Simulation summary

compound, space group, method, result
CuMnSnS4, Imma, r²SCAN, "sizes of spin moments (with spin-orbit coupling, Mn) 3.89 μB; net spin moment (with spin-orbit coupling) 4.00 μB per formula unit"
Li4Y3PaSe8, R-3m, r²SCAN, "sizes of spin moments (with spin-orbit coupling, Pa) 1.10 μB"
NiPt2, I4/mmm, r²SCAN, "sizes of spin moments (with spin-orbit coupling, Ni) 1.02 μB; sizes of spin moments (with spin-orbit coupling, Pt) 0.31 μB; net spin moment (with spin-orbit coupling) 1.56 μB per formula unit"
Ag3CrI2F6, C2/m, r2SCAN+U, "sizes of spin moments (with spin-orbit coupling, Cr) 2.16 μB"
La2FeIrSi4, Amm2, r²SCAN, "sizes of spin moments (with spin-orbit coupling, Fe) 1.69 μB"
K3USe4, P2/c, r2SCAN+rVV10, "sizes of spin moments (with spin-orbit coupling, U) 1.21 μB"
LiSrPuCl6, P-31c, r2SCAN+rVV10, "sizes of spin moments (with spin-orbit coupling, Pu) 4.54 μB; net spin moment (with spin-orbit coupling) 4.86 μB per formula unit"
RhPd8Au2, C2/m, r²SCAN, "sizes of spin moments (with spin-orbit coupling, Rh) 1.27 μB; sizes of spin moments (with spin-orbit coupling, Pd) 0.33 μB; net spin moment (with spin-orbit coupling) 3.92 μB per formula unit"
Hf2TiPd4Sb4, Pm, r²SCAN, "sizes of spin moments (with spin-orbit coupling, Ti) 0.28 μB"
FeCo4Pt5, Pmmm, r²SCAN, "sizes of spin moments (with spin-orbit coupling, Fe) 3.32 μB; sizes of spin moments (with spin-orbit coupling, Co) 2.17 μB; sizes of spin moments (with spin-orbit coupling, Pt) 0.38 μB; net spin moment (with spin-orbit coupling) 13.23 μB per formula unit"
Rb3Ba2UTe6, C2/m, r2SCAN+rVV10, "sizes of spin moments (with spin-orbit coupling, U) 1.52 μB"
ScTaNbO6, P4_2nm, r²SCAN, "sizes of spin moments (with spin-orbit coupling, Nb) 0.43 μB"